First-principles data

SrN2 (Pa-3) / GGA-PBE / maximum local magnetic moment: 0.31 Bohr magnetons / magnetization: 0.00 T / magnetic energy difference ΔE = E_other − E_FM (lowest-energy other order): -50 meV per magnetic atom
Hg2AuTe2F (Pm) / r2SCAN+D4 / D_calc: 9.36 g/cm³
CrLiSi2O6 pyroxene (C2/c) / GGA-PBE / D_calc: 3.34 g/cm³ / formation energy with respect to competing phases: 28 meV atom⁻¹ / E_coh: 5.84 eV per atom
Be2SrN2 (I4/mcm) / r²SCAN / enthalpy of formation: -1.22 eV per atom
LuOHCl2 (P21/m) / r2SCAN, of the electrons alone / index of refraction: 1.805 / birefringence δ: 0.147
WTe2 (R3m) / r2SCAN+D4 / exfoliation energy (E_exf): 19.0 meV Å⁻²
La2RhSn4 (Amm2) / r²SCAN / enthalpy of formation: -0.79 eV per atom
InLaS3 (Pnma) / r2SCANh / enthalpy of formation: -1.68 eV per atom
InCo2LuO6 (Pmc21) / r²SCAN / B_0: 226 GPa
NaCoCrF6 (R3) / GGA-PBE / maximum local magnetic moment: 2.54 Bohr magnetons / magnetization: 0.00 T / magnetic energy difference ΔE = E_other − E_FM (lowest-energy other order): -3.5 meV per magnetic atom
Fe12As5 (R32) / GGA-PBE / net magnetization: 1.37 μB/atom
Cu3CsSe2 (P-3m1) / r²SCAN / clamped-ion dielectric permittivity ε(∞): 5.05 / frequency of the softest optical mode at the Brillouin-zone center: 57 cm⁻¹ / highest zone-centre vibrational frequency including the LO shift: 339 cm⁻¹